Calculated properties

With r2SCAN meta-GGA, we obtain for the (100) surface of SrPdZnGe2 (I-4m2) (4.3 Å film) a surface formation energy of 0.95 J/m².
Calculations on the (010) surface of SrSn2Te3 (C2/m) (20.5 Å film) with DFT (PBEsol) yield an EA of 4.75 eV.
Calculations on the (10-10) surface of WCr2 (P63/mmc) (12.4 Å film) with MS-B86bl (remark: doubtful: it includes the strain energy of another functional's geometry) yield a surface formation energy of 3.34 J/m².
With r2SCAN+rVV10, we obtain for Ca1 I3 Tl1 (P2$_1$/m) a computed lowest direct band-gap energy E$_{dir}$ of 3.667 eV.
Calculations on Au2 Ni6 Pb3 Sn9 (Pm) with PET-OMat-S (machine-learned potential) yield a ΔE$_f$ of -0.13 eV atom⁻¹.
With AM05, we obtain for Li1 Na1 O2 (Cm) an average volume per atom of 10.7 Å^3/atom.
Calculations on H4 Pd1 Rb2 (P4$_2$/mnm) with DFT (PBEsol) yield a polycrystalline shear modulus in the Voigt-Reuss-Hill approximation of 6.68 GPa, an isotropic Young's modulus in the Voigt–Reuss–Hill (VRH) scheme of 17.43 GPa, a C$_{11}$ of 25.85 GPa, a C$_{12}$ of 11.55 GPa, a C$_{13}$ of 9.40 GPa and a C$_{33}$ of 21.84 GPa.
Calculations on Ba1 Ca1 In1 Zn1 (F$\bar{4}$3m) with DFT-LDA yield a density of states within about 0.4 eV of the Fermi energy of 0.772 states/eV per atom.
With r2SCAN+rVV10, we obtain for the (100) surface of Co1 Si1 Zr1 (Pnma) (9.6-Å-thick slab) a surface formation energy of 2.66 J/m².
With PET-MAD-S 1.6 (machine-learned potential), we obtain for P substituting for Sb (site 3 of 4) in In3Al2AsSb4 (C2) (1 in 12) a substitutional energy of -0.48 eV.
Calculations on a neutral missing O atom (2-fold site) in Ba3 Ge2 Mn1 O8 (P$\bar{3}$m1) (cell size N$_{atoms}$ = 28) with SCAN0 yield a computed maximum bandgap in the neighbourhood of the Fermi energy of 4.471 eV, a computed occupied-unoccupied gap of 4.471 eV, a cell spin magnetic moment of 10 Bohr magnetons and a largest atomic spin magnetic moment of 4.606 Bohr magnetons.
With HSE12s, we obtain for Ti (R$\bar{3}$m) a computed energy band gap of 0.00 eV. Experimentally, Ti (hexagonal) has a band gap of 0 eV (a metal, no gap).
With r2SCAN meta-GGA, we obtain for Rb substituting for K (site 2 of 2) in K2LaYO4 (P2/m) (1 in 8) a unit-cell parameter a of 6.229 angstrom, a lattice constant b of 3.587 angstrom, a c lattice constant of 6.595 angstrom, an average distance from the dopant site to its 6 nearest neighbors of 2.838 angstrom and a change in cell volume per atom of 1.009 %.
Calculations on Al3 Nb2 Ru1 (P6$_3$/mmc) with DFT-LDA yield an average volume per atom of 15.0 Å^3/atom.
With DFT-LDA, we obtain for the (101) surface of Mg4 Y5 Zn1 (P4/mmm) (10.8-Å-thick slab) a density of states within about 0.2 eV of the Fermi energy of 1.240 states/eV per atom.
Calculations on Al1 Au1 S2 (C2/m) with SG4 yield an average volume per atom of 18.9 Å^3/atom.